Task: estimate the r²SCAN result for vanadium at an interstitial site in TaC (Fm-3m, #225) (remark: not checked against measurements).
Answer: V defect formation energy (reference: elemental bulk V) 7.68 eV

Task: estimate the RPBE on r2SCAN geometries result for interstitially incorporated Zr in amorphous Ni50Ta50 (relaxed from the largest voids, mean over sites) (remark: not checked against measurements; a learned potential made the glass).
Answer: solution energy with respect to elemental bulk Zr 0.62 eV and solution energy at the transition state of the lowest-barrier hop (bulk Zr reference) 2.16 eV